Calculated properties

| formula | system | theory | remark | ¹⁷O quadrupolar coupling constant C_Q [MHz] |
|---|---|---|---|---|
| amorphous InGaZnO4 generated with a cooling rate of 270 K/ps | O atom (bonded to 4 In; to 3 In without the defect; 3.07 Å from the defect) at an O vacancy holding one H (charge +1; as H on metal; the missing O was bonded to 1 In, 1 Ga and 2 Zn; nearest metals Zn at 1.6 Å, In at 2.2 Å, Zn at 2.6 Å, Ga at 3.1 Å and In at 3.4 Å) | LAK on r²SCAN geometries | such values missed their lab check; a learned potential made the glass; includes a lasting rearrangement of the glass | 2.85 |